First-principles data

reaction of aqueous SbF(OH)2(H2O) with HF to form SbF2(OH)(H2O)2 / PBE0-D3(BJ)/SMD//B3LYP-D4 with 12 explicit outer waters (remark: not checked against measurements, and ωB97M-V/SMD's mean absolute error on binding constants is 1.8 log units; a structure keeps a stray imaginary mode) / log K_eq at 25 °C: 2.1
[TiO(C3H2O4)(H2O)3](aq) + C3H4O4(aq) = [Ti(C3H3O4)2(OH)2(H2O)](aq) + H2O, ligand, in any protonation state: malonate / PBE0-D3(BJ)/SMD//B3LYP-D4 with 12 explicit outer waters (remark: not checked against measurements, and ωB97M-V/SMD's mean absolute error on binding constants is 1.8 log units) / log K_eq at 25 °C: 0.2
aqueous equilibrium [WO3(OH)]⁻ + C2H5NO2 ⇌ [WO2(C2H4NO2)(OH)2]⁻, ligand, in any protonation state: glycinate / LC-ωPBE-D3(BJ)/SMD//B3LYP-D4 with no outer waters (remark: not checked against measurements, and ωB97M-V/SMD's mean absolute error on binding constants is 8.1 log units) / log K_eq at 25 °C: 3.5
formation of [TaCl2(OH)3(H2O)] and H2O from [TaCl(OH)4(H2O)], Cl⁻ and H⁺ in aqueous solution / r²SCAN-D4/SMD//B3LYP-D4 with no outer waters and a literature proton hydration energy (remark: not checked against measurements, and ωB97M-V/SMD's mean absolute error on binding constants is 8.1 log units) / log K_eq at 25 °C: 4.3
[MoO2(OH)2(H2O)](aq) + C4H6O5(aq) = [MoO2(C4H4O5)(H2O)2](aq) + H2O, ligand, in any protonation state: L-malate / ωB97M-V/SMD//B3LYP-D4 with 12 explicit outer waters (remark: not checked against measurements, and ωB97M-V/SMD's mean absolute error on binding constants is 1.8 log units) / log K_eq at 25 °C: 4.5 / standard reaction free energy ΔG° at 25 °C: -25.7 kJ mol⁻¹
the aqueous equilibrium [TaF4(OH)2]⁻ + HF ⇌ [TaF5(OH)]⁻ + H2O / ωB97M-V/SMD//B3LYP-D4 with no outer waters (remark: not checked against measurements, and ωB97M-V/SMD's mean absolute error on binding constants is 8.1 log units) / log K_eq at 25 °C: 7.8 / standard reaction free energy ΔG° at 25 °C: -44.8 kJ mol⁻¹
the aqueous equilibrium [RuOF3(OH)(H2O)] + HF ⇌ [RuOF4(H2O)] + H2O / PBE0-D3(BJ)/SMD//B3LYP-D4 with no outer waters (remark: not checked against measurements, and ωB97M-V/SMD's mean absolute error on binding constants is 8.1 log units) / log K_eq at 25 °C: -4.5
formation of [VOF2(H2O)3]⁺ from [VOF(OH)(H2O)3]⁺ and HF in aqueous solution with release of H2O / PBE0-D3(BJ)/SMD//B3LYP-D4 with no outer waters (remark: not checked against measurements, and ωB97M-V/SMD's mean absolute error on binding constants is 8.1 log units) / log K_eq at 25 °C: 0.7
equilibrium in water between reactants [MoO3(OH)]⁻ + C2H5NO2 and products [MoO3(C2H4NO2)]⁻ + H2O, ligand, in any protonation state: acetohydroxamate / ωB97M-V/SMD//B3LYP-D4 with no outer waters (remark: not checked against measurements, and ωB97M-V/SMD's mean absolute error on binding constants is 8.1 log units) / log K_eq at 25 °C: 2.1 / standard reaction free energy ΔG° at 25 °C: -11.8 kJ mol⁻¹
reaction of aqueous MoO2(OH)2(H2O) with HF to form MoO2F(OH)(H2O)2 / ωB97M-V/SMD//B3LYP-D4 with 12 explicit outer waters (remark: not checked against measurements, and ωB97M-V/SMD's mean absolute error on binding constants is 1.8 log units) / log K_eq at 25 °C: 5.9 / standard reaction free energy ΔG° at 25 °C: -33.8 kJ mol⁻¹
[Ge(OH)4](aq) + C4H6O6(aq) = [Ge(C4H4O6)(OH)2(H2O)](aq) + H2O, ligand, in any protonation state: L-tartrate / ωB97M-V/SMD//B3LYP-D4 with 12 explicit outer waters (remark: not checked against measurements, and ωB97M-V/SMD's mean absolute error on binding constants is 1.8 log units) / log K_eq at 25 °C: 4.2 / standard reaction free energy ΔG° at 25 °C: -24.0 kJ mol⁻¹
[Zr(OH)4(H2O)2](aq) + C2H4O2(aq) = [Zr(C2H3O2)(OH)3(H2O)2](aq) + H2O, ligand, in any protonation state: acetate / PBE0-D3(BJ)/SMD//B3LYP-D4 with no outer waters (remark: not checked against measurements, and ωB97M-V/SMD's mean absolute error on binding constants is 8.1 log units) / log K_eq at 25 °C: 5.5